DFT results

We ran r2SCAN+rVV10 on PbAm3I8 in P3m1 and found that its ΔE_f is -1.39 eV per atom.

We ran r2SCAN+rVV10 on BaBS3 in P1 and found that its ΔE_f is -1.28 eV per atom.

When ThCoGeN in P4/nmm is calculated with DFT-r2SCAN, the ΔE_f is -1.03 eV per atom.

We ran DFT-r2SCAN on CeCoSiH in P4/nmm and found that its ΔE_f is -0.69 eV per atom.

When Tl5I2Cl3 in C2/m is calculated with r2SCAN+rVV10, the ΔE_f is -0.98 eV per atom.

When Ca3GaN3 in Cmce is calculated with DFT-r2SCAN, the ΔE_f is -0.90 eV per atom.

We ran DFT-r2SCAN on GdCrOS2 in C2/m and found that its ΔE_f is -2.23 eV per atom.

We ran DFT-r2SCAN on Fe2Co5Ir in I4/mmm and found that its ΔE_f is -0.09 eV per atom.

When YScPdZn in P4mm is calculated with DFT-r2SCAN, the ΔE_f is -0.64 eV per atom.

We ran r2SCAN+rVV10 on C22H22I8N4S4 in P-1 and found that its ΔE_f is -0.02 eV per atom.

We ran r2SCAN+rVV10 on C6H2Br2N2O in P212121 and found that its ΔE_f is 0.18 eV per atom.

When BaGdAuSe3 in Cmcm is calculated with r2SCAN+rVV10, the ΔE_f is -1.74 eV per atom.

We ran DFT-r2SCAN on PdPt2Zn in P2_1/m and found that its ΔE_f is -0.34 eV per atom.

When La8Zn2Ga in C2/m is calculated with DFT-r2SCAN, the ΔE_f is -0.23 eV per atom.

We ran DFT-r2SCAN on LaPd2Au3 in P6/mmm and found that its ΔE_f is -0.64 eV per atom.

We ran DFT-r2SCAN on Ca2InSn in P4/mmm and found that its ΔE_f is -0.61 eV per atom.

When Hf6IrN in P-1 is calculated with DFT-r2SCAN, the ΔE_f is -0.74 eV per atom.

When Mg2MnIn3S8 in C2/m is calculated with DFT-r2SCAN, the ΔE_f is -1.04 eV per atom.

We ran DFT-r2SCAN on RbTiVS4 in Cm and found that its ΔE_f is -1.45 eV per atom.

We ran DFT-r2SCAN on Ce3BeCrS7 in P6_3 and found that its ΔE_f is -1.91 eV per atom.

When Tl5Se2Cl in P4/ncc is calculated with r2SCAN+rVV10, the ΔE_f is -0.63 eV per atom. In the lab, Tl5Se2Cl (phase not stated) shows a formation enthalpy of -421.6 kJ/mol, or -0.5462 eV/atom (298 K, EMF).

When Zr3Cu4Zn4 in C2/m is calculated with DFT-r2SCAN, the ΔE_f is -0.20 eV per atom.

When Ca2Pd3GeSi4 in P-4m2 is calculated with DFT-r2SCAN, the ΔE_f is -0.62 eV per atom.

When Zr2Ru3Sb2 in R3m is calculated with DFT-r2SCAN, the ΔE_f is -0.70 eV per atom.